DFT results

TiMo7N8 (P3m1, #156), neutral Mo vacancy (site 1 of 3), pure-element reservoirs, 32-atom supercell by PBE → ΔEf 1.17 eV
TaWMo4P6 (Pmm2, #25), neutral H at an interstitial site, pure-element reservoirs, 24-atom supercell by PBEsol → ΔEf 0.26 eV
NbWS3Se (P3m1, #156), neutral Nb vacancy, pure-element reservoirs, 24-atom supercell by optB88-vdW (remark: doubtful: it includes the strain energy of another functional's geometry) → ΔEf 5.39 eV
TiTaNbAl9 (Fmm2, #42), neutral Al vacancy (next to 8 Al, 2 Ta and 2 Ti), pure-element reservoirs, 36-atom supercell by PBE → ΔEf 2.53 eV
C15 NaPt2 (Fd-3m, #227), neutral O at an interstitial site, 24-site supercell, μ_Pt at the Pt-rich limit by SevenNet-0 (machine-learned potential) → ΔEf -0.50 eV
Ga2AlAs3 (P21, #4), neutral Ga vacancy (site 1 of 2), pure-element reservoirs, 24-atom supercell by r2SCAN+D4 (remark: doubtful: it includes the strain energy of another functional's geometry) → ΔEf 3.82 eV
ordered In1.5Ga0.5S3 (R3, #146), neutral S vacancy (site 1 of 2), pure-element reservoirs, 30-atom supercell by LDA (remark: doubtful: it includes the strain energy of another functional's geometry) → ΔEf 2.03 eV
TiGeO4 (Cmmm, #65), neutral O vacancy (next to 1 Ge and 2 Ti), pure-element reservoirs, 24-atom supercell by LDA (remark: doubtful: it includes the strain energy of another functional's geometry) → ΔEf 4.79 eV
Ge3N4 (I-43d, #220), neutral Ge vacancy, 28-site supercell, μ_N at the N-rich limit by MACE-MPA-0 (machine-learned potential) → ΔEf 7.72 eV
RhPtCu6 (P-6m2), neutral Pt-on-Cu antisite (site 1 of 2), 24-atom cell, from the pure elements by PET-MAD-S 1.6 (machine-learned potential) → ΔEf -0.09 eV
δ-MoN (P63mc), neutral Mo vacancy (site 1 of 2), 32-atom cell, Mo-rich by PBEsol → ΔEf 1.41 eV
CdCuSb (F-43m, #216), neutral Cd vacancy, pure-element reservoirs, 24-atom supercell by PBE → ΔEf 0.24 eV
Al2NP (P3m1, #156), neutral O at an interstitial site, (0001) biaxial strain ε = -2% (indexed on the ordered crystal's axes), 36 atoms per cell, elemental reference states by PBEsol → ΔEf -2.09 eV
rucklidgeite (PbBi2Te4) (R-3m, #166), neutral H at an interstitial site, pure-element reservoirs, 28-atom supercell by LDA (remark: doubtful: it includes the strain energy of another functional's geometry) → ΔEf 0.73 eV
CSi3 (P3m1, #156), neutral Si vacancy (next to 3 C), 36-site supercell, μ_C at the C-rich limit by LDA (remark: doubtful: it includes the strain energy of another functional's geometry) → ΔEf -0.12 eV
TaWSi4 (Cmmm, #65), neutral Si vacancy (next to 5 Si, 3 Ta and 2 W), pure-element reservoirs, 36-atom supercell by PBE (remark: doubtful: it includes the strain energy of another functional's geometry) → ΔEf 2.99 eV